Simulation summary

- initially bare β-Si3N4(10-10), then modified (2 N replaced by 3 O: 0.8 per nm²), recoil ejection of SiO from the surface, kick along the outward normal to the group SiO as a whole with ligands that it shared with its neighbours, which has 3 Si-N and 1 O-Si bonds to the surface and whose Si lies 1.21 Å below the highest atom, 1.32 nm² cell at 0 K, one trajectory after a recoil of 14.74 eV: r²SCAN molecular dynamics normal translational energy of SiO at t = 6.9 fs 11.73 eV, normal translational energy of SiO at t = 15.03 fs 6.92 eV, normal translational energy of SiO at t = 25.76 fs 3.43 eV, normal translational energy of SiO at t = 41.68 fs 1.66 eV, normal translational energy of SiO at t = 62.26 fs 1.11 eV, normal translational energy of SiO at t = 84.2 fs 1.12 eV